First-principles data

- InAl2Sb3 (P1), +4.5% uniaxial strain along [001]: r2SCAN0 calculated energy gap 2.00 eV
- cubic Li-Au compound Li3Au (Fm-3m): DFT-PBEsol (remark: without LO-TO splitting) highest optical phonon frequency at Γ 376 cm⁻¹
- hexagonal Ag-Al compound AgAl3 (P-6m2): DFT-PBEsol average volume per atom 16.3 A^3/atom
- tetragonal ZrSiO (P4/nmm): DFT-PBE formation energy -1.80 eV per atom